First-principles data

Crystal, Case, Theory, Shortest Si–Co bond length [Å], Longest Si-Co bond distance [Å], Shortest Si–Si bond [Å], max. Si-Si bond distance [Å], d(Si–N_ads) [Å]
adsorbate-free CoSi2(111) cut to expose an intact Si-Co-Si sandwich layer, "surface Si atom (bonded to 3 Co and 3 Si, and to N of the adsorbate; level with the adsorbate-free surface's top heavy atom) beside intact adsorbed HNMe2, adsorbate coverage of 0.91 per nm²", r2SCAN+rVV10, 2.27, 2.29, 2.59, 2.60, 1.98